Calculated properties

According to DD-PBE0, a substitutional fluorine impurity (F_O) in low-density (4.75 g cm⁻³) amorphous InGaZnO4 (at the oxygen site whose three bonds to indium measured 2.11, 2.14 and 2.26 Å before defect formation) (remark: a learned potential made the glass; not checked against measurements; one site in one model) has a ΔE_rxn of O vacancy filling (½F2 reference, charge 0 → +1, EF = EC, negative when favored) of -3.65 eV and a ΔE_rxn of O vacancy filling (½F2 reference, charge +2 → +1, EF = EC, negative when favored) of -5.96 eV.